Computed values

When a pair made of Ga substituting for Al and the Cu interstitial in alpha-aluminum(III) oxide (R-3c) (charge +2, spin 1/2, about C1 symmetry, nucleus: Ga with 6 O at 1.86 to 2.17 Å, part of the defect, 3.76 Å from the atom with the most spin) is calculated with r2SCAN on HSE06 geometries (remark: the isotropic part lacks core polarization; in a test radical the isotropic part was over 25% off the all-electron value), the Fermi contact term for ⁶⁹Ga is 7.05 MHz and the anisotropic part (A∥ − a_iso)/2 of the ⁶⁹Ga hyperfine interaction is 1.50 MHz. When Mn substituting for Al at the coincidence interface of NiAl(110) with Ta-terminated WC-type TaN(0001) (most stable site, one solute atom per 1.51 nm², matched at 13:20 surface cells, rotated by 16.1°, TaN strained by 1.5% and -0.6%) is calculated with DFT (r2SCAN) (remark: an idealized interface, with no sites tried inside the TaN), the minimum Mn-Ni distance from the solute is 2.47 angstrom, the minimum Mn-Al distance from the solute is 2.51 angstrom, the minimum Mn-Ta distance from the solute is 2.58 angstrom, the atoms-in-molecules (AIM) charge of the Mn solute atom is 0.22 e, the magnetic moment of the Mn solute (Hirshfeld) is 3.35 μB and the Mn solute Voronoi volume is 13.3 Å³. When Ag on Si's site in zinc-blende SiGe (F-43m) (an ordered alloy, charge 0, spin 1/2, about Cs symmetry, nucleus: Si with 4 Ge at 2.38 to 2.40 Å, 4.67 Å from the atom with the most spin, mean of 2 alike) is calculated with hybrid DFT (HSE06) (remark: not the lowest state that a search found; not HSE06's ground state; may be spin-contaminated; sensitive to the k-mesh; rough, as it's sensitive to the k-mesh; the isotropic part lacks core polarization), the Fermi-contact hyperfine coupling a for silicon-29 is -11.7 MHz and the anisotropic ²⁹Si hyperfine constant b (A∥ = a + 2b) is -3.97 MHz. When an O atom (bonded to 1 In, 1 Ga and 1 Zn; 3.11 Å from the defect) at an O vacancy holding one H (charge +1; as H on metal; the missing O was bonded to 1 In, 1 Ga and 2 Zn; nearest metals Zn at 1.9 Å, Zn at 1.9 Å, In at 2.2 Å, Ga at 2.5 Å and Ga at 3.6 Å) in amorphous phase of In-Ga-Zn-O with 1:4:1 cation stoichiometry is calculated with LAK on r2SCAN geometries (remark: such values missed their lab check; a learned potential made the glass), the oxygen-17 quadrupolar coupling C_Q is 4.68 MHz. We ran r2SCAN+rVV10//rev-vdW-DF2 on dissociation of adsorbed CH3CH2CH2 into CH3CH2CH* and H* on Al-terminated Ni2Al3(10-11) (remark: not checked against measurements) and found that its reaction energy for separately adsorbed reactants and products is 0.03 eV. We ran hybrid DFT (HSE06) on a pair made of Ta substituting for Zr and the H interstitial in monoclinic zirconium(IV) oxide (P21/c) (charge -1, spin 1/2, about C1 symmetry, nucleus: Ta with 1 H at 1.81 Å and 7 O at 2.07 to 2.32 Å, part of the defect and with the most spin) (remark: transition-metal guests' couplings missed their lab check; the orbital term is left out, and may be large; the isotropic part lacks core polarization; in a test radical the isotropic part was over 25% off the all-electron value) and found that its ¹⁸¹Ta anisotropic hyperfine parameter b (A∥ = a + 2b) is -67.2 MHz. We ran DFT (r2SCAN) on layered hexagonal (held flat) AlN with Li on 8.33% of the cation sites and Ta on 8.33% of the cation sites (stress-free, one quasi-random Al40Li4Ta4N48 cell) (remark: not checked against measurements) and found that its ΔE relative to wurtzite is 81.9 meV per formula unit. When polar orthorhombic (Pca21) Hf0.5Zr0.5O2 with Ca on 6.25% of the cation sites and compensating vacancies on 3.12% of the O sites ((001) film at 0% biaxial strain, one quasi-random Hf15Zr15Ca2O62 cell, uniform polarization reversal with the polar and spacer layers swapping roles) is calculated with DFT (LDA) (remark: not checked against measurements), the energy barrier for polarization reversal is 54.9 meV per formula unit, the energy of the switched state referenced to the as-built state, dopants staying on the same sites is 46.9 meV per formula unit and the spontaneous polarisation along c, taken as half the switched charge is 47.0 μC/cm2. When a pair made of Ge substituting for Y and N substituting for O in cubic yttrium sesquioxide (Ia-3) (lowest-energy configuration for each charge state) is calculated with hybrid DFT (HSE06) (remark: the supercell may bias an open shell's anisotropy; not checked against measurements), the minimum dE_f/dε over defect orientations for biaxial tensile strain in the (001) plane, q = +1, EF at the VBM is 53 meV/%, the maximum dE_f/dε over defect orientations for biaxial tensile strain in the (001) plane, q = +1, EF at the VBM is 114 meV/%, the minimum ∂E_form/∂ε over orientations, uniaxial tension along [110] with lateral relaxation, charge state +1, Fermi level at Ev is 2 meV/% and the upper limit over orientations of the formation energy vs. tensile strain slope, uniaxial stress along [110], charge +1, Fermi energy at the valence band edge is 64 meV/%. We ran DD-PBE0 on HSE06 geometries on N on O's site next to Y on Hf's site in HfZrO4 (Pc) (polar orthorhombic phase, Hf and Zr in alternate (001) planes, charge +3, spin 1/2, on the O site with 2 Hf and 1 Zr at a mean 2.11 Å, about C1 symmetry, nucleus: O with 1 N at 1.33 Å, 2 Zr at 2.24 to 2.27 Å and 1 Hf at 2.70 Å, 1.33 Å from the atom with the most spin) and found that its ¹⁷O isotropic hyperfine coupling constant is -20.4 MHz, its electron–nuclear dipolar coupling constant T for ¹⁷O (A∥ = A_iso + 2T) is -38.4 MHz, its electric quadrupole interaction constant eQV_zz/h of O-17 is -11.5 MHz and its spin density integrated over the atom's Voronoi cell is 0.210 electrons. When a pair made of F substituting for O and Fe substituting for Ga in monoclinic gallium sesquioxide (charge 0, spin 2, on the O site with 3 Ga at a mean 1.91 Å and the Ga site with 6 O at a mean 2.00 Å, about C1 symmetry, nucleus: Ga with 4 O at 1.81 to 1.86 Å, 3.37 Å from the atom with the most spin) is calculated with PBEsol on HSE06 geometries (remark: the isotropic part lacks core polarization), the Fermi contact term for ⁶⁹Ga is 12.4 MHz and the anisotropic part (A∥ − a_iso)/2 of the ⁶⁹Ga hyperfine interaction is 0.84 MHz. We ran DD-PBE0 on r2SCAN+rVV10 geometries on aluminum-doped TiO2 anatase (2 Al in place of titanium and 1 vacant oxygen site in 32 formula units) (most stable configuration found, cell and ions fully relaxed, C2/m symmetry) (remark: not checked against measurements) and found that its calculated band gap Eg is 3.70 eV.